Simulation summary

We ran DFT-r2SCAN on In6LaY (space group P-6m2, No. 187) and found that its imaginary part of the dielectric constant due to interband transitions at 0.5 eV is 84, its imaginary part of the dielectric constant due to interband transitions at 0.75 eV is 59, its imaginary part of the dielectric constant due to interband transitions at 1 eV is 64, its imaginary part of the dielectric constant due to interband transitions at 1.25 eV is 57, its imaginary part of the dielectric constant due to interband transitions at 1.5 eV is 47 and its imaginary part of the dielectric constant due to interband transitions at 2 eV is 26.

Experiment gives ZnAs2 (P21/c) a bulk modulus of 56 GPa. When ZnAs2 (space group P21/c) is calculated with DFT-r2SCAN, the pressure coefficient of the band gap dE_g/dP is 21.4 meV/GPa, the calculated bandgap volume deformation potential αV is -1.29 eV, the calculated rate of change of the minimum vertical gap with the natural logarithm of volume is -1.29 eV and the bulk modulus is 60.3 GPa.

We ran DFT-r2SCAN on B2MgRh2 (space group Fddd, No. 70) and found that its average net Bader charge per Mg atom is 1.65 e, its average net Bader charge per Rh atom is -0.85 e and its average net Bader charge per B atom is 0.03 e.

When C2Hf4SZn (space group P-6m2, No. 187) is calculated with DFT-r2SCAN, the Hf 5d partial density of states at the Fermi level per eV per Hf atom is 0.59, the Zn 3d partial density of states at the Fermi level per eV per Zn atom is 0.018, the C 2p partial density of states at the Fermi level per eV per C atom is 0.090 and the S 3p partial density of states at the Fermi level per eV per S atom is 0.040.

When FeNi (space group P-6m2, No. 187) is calculated with DFT-r2SCAN, the average net Bader charge per Fe atom is 0.21 e and the average net Bader charge per Ni atom is -0.21 e.

When Cu4Pd5W (space group P4/mmm, No. 123) is calculated with DFT-r2SCAN, the L* is 82, the a* value is 2, the CIELAB yellow-blue coordinate b* is 2 and the C* is 2.

When Ba6Br3HPd2 (space group C2/m, No. 12) is calculated with r2SCAN+rVV10, the mean ε2 over 800–2500 nm (interband only, no Drude term) is 10.

We ran DFT-r2SCAN on SrHg2 (space group P6/mmm) and found that its 450 nm reflectance is 48 %, its 550 nm reflectance is 56 %, its 633 nm reflectance is 67 % and its 650 nm reflectance is 68 %.

We ran DFT-r2SCAN on PdSnTb (space group Pnma, No. 62) and found that its number of electrons in occupied 5d states per Tb atom is 2.0, its centroid of the occupied Tb 5d PDOS (EF = 0) is -2.32 eV, its number of electrons in occupied 4d states per Pd atom is 9.3, its centroid of the occupied Pd 4d PDOS (EF = 0) is -3.33 eV, its number of electrons in occupied 5s states per Sn atom is 1.3 and its centroid of the occupied Sn 5s PDOS (EF = 0) is -7.79 eV.

When wolframite-type MnMoO4 (space group P2/c) is calculated with DFT-HSE06, the calculated direct band gap is 2.66 eV.

We ran r2SCAN+rVV10 on MoS6Se2Ta3 (space group Imm2, No. 44) and found that its Fermi-level density of states g(EF) in the presence of SOC is 0.31 per eV per atom.

We ran r2SCAN+rVV10 on Rb2Sb2Se6U (space group C2/m, No. 12) and found that its hole eff. mass (b direction) is 3.8 mₑ and its effective mass of holes at 7° to the a-axis is 7.9 mₑ.

When TiGaAl2 (space group I4/mmm) is calculated with DFT-r2SCAN, the number of electrons in occupied 3d states per Ti atom is 3.1, the centroid of the occupied Ti 3d PDOS (EF = 0) is -1.44 eV, the number of electrons in occupied 4s states per Ga atom is 1.2, the centroid of the occupied Ga 4s PDOS (EF = 0) is -6.04 eV, the number of electrons in occupied 4p states per Ga atom is 2.1 and the centroid of the occupied Ga 4p PDOS (EF = 0) is -3.57 eV.

When Br8CsHgIn2 (space group R-3, No. 148) is calculated with r2SCAN+rVV10, the E_hull is 111 meV atom⁻¹, the cohesive energy per atom is 2.57 eV/atom, the theoretical density is 4.72 g/cm3 and the formation energy with SOC is -1.009 eV/atom.

We ran DFT-r2SCAN on Al2Au8Cu3 (space group C2/m, No. 12) and found that its Bader volume averaged over Cu sites is 12.3 Å³, its Bader volume averaged over Au sites is 21.0 Å³ and its Bader volume averaged over Al sites is 6.1 Å³.

We ran r2SCAN+rVV10 on Np3Rb3S8V (space group R-3m, No. 166) and found that its Nv at 300 K is 3.1e+20 cm^-3, its valence-band separation Ev1 − Ev2 within the VBM spin channel is 0.00 eV and its magnitude of the VBM offset between spin channels is 1.69 eV.

When Ge2PtSiSr (space group I4mm, No. 107) is calculated with DFT-r2SCAN, the bulk modulus B is 95 GPa.

When BaSbBr (space group P21/m) is calculated with r2SCAN+rVV10, the number of electrons in occupied 5p states per Ba atom is 5.9, the centroid of the occupied Ba 5p PDOS (EF = 0) is -14.09 eV, the number of electrons in occupied 5s states per Sb atom is 1.8, the centroid of the occupied Sb 5s PDOS (EF = 0) is -9.00 eV, the number of electrons in occupied 5p states per Sb atom is 3.8 and the centroid of the occupied Sb 5p PDOS (EF = 0) is -2.31 eV.

When Al2Fe3Mn (space group Cmmm, No. 65) is calculated with DFT-r2SCAN (remark: metallic, and in good metals electrons carry most of the heat), the PBEsol Wiedemann-Franz electronic thermal conductivity κel at 300 K is 26 W/m-K, the Pugh's ductility index (B/G) is 1.94, the longitudinal elastic wave velocity (vl) is 6.03 km s⁻¹, the shear wave velocity is 3.33 km s⁻¹, the mean acoustic wave velocity is 3.71 km s⁻¹, the T_Debye is 474 K and the amorphous limit of the lattice thermal conductivity is 1.3 W/m-K.

When AgCuSe2 (space group C2/m, No. 12) is calculated with DFT-r2SCAN, the Re(ε) at 633 nm is -5.4 and the optical dielectric constant (imaginary part, 633 nm) is 11.

When K3InU3S8 (space group R-3m) is calculated with r2SCAN+rVV10, the mean atomic volume is 27.6 A^3/atom.

We ran DFT-r2SCAN on TbNi2P2 (space group I4/mmm) and found that its resistivity–mean free path product along the worst axis is 16.9 ×10⁻¹⁶ Ω m².

When MgNiPdZn (space group F-43m, No. 216) is calculated with DFT-r2SCAN, the imaginary part of the dielectric constant due to interband transitions at 0.5 eV is 31, the imaginary part of the dielectric constant due to interband transitions at 0.75 eV is 21, the imaginary part of the dielectric constant due to interband transitions at 1 eV is 17, the imaginary part of the dielectric constant due to interband transitions at 1.25 eV is 16, the imaginary part of the dielectric constant due to interband transitions at 1.5 eV is 15 and the imaginary part of the dielectric constant due to interband transitions at 2 eV is 14.

When β-zinc diphosphide is calculated with DFT-r2SCAN, the electron effective mass at 2° from the c axis is 0.17 mₑ, the electron effective mass m* along a direction tilted 2° from the reciprocal axis a* is 1.0 mₑ and the electron effective mass me* along the b direction is 1.2 mₑ.